Simulation summary

formula, system, theory, remark, ¹⁷O C_Q [MHz], electric field gradient asymmetry parameter
a-InGaZnO4 obtained at a quenching rate of 270 K ps⁻¹, "O atom (of a hydroxyl; neighbours Ga at 1.96 Å (which has 5 O), Ga at 1.99 Å (5 O); H at 0.982 Å; 0.98 Å from the defect) at interstitial H (charge -1; as a hydroxyl; nearest metals Ga at 2.6 Å, Zn at 2.6 Å, Ga at 2.7 Å, Zn at 2.7 Å and In at 3.0 Å)", LAK on r2SCAN geometries, "such values missed their lab check; a learned potential made the glass; it may ionize in a larger cell; metals trap two of the electrons, and in HSE06 such forms are almost never as stable as charge +1; includes a lasting rearrangement of the glass; the sign means little, as η is near 1", -4.98, 0.91